Simulation summary

We ran DFT-PBE on zinc-blende SiGe [F-43m] and found that its ΔE relative to Cm is 9.33 meV/atom.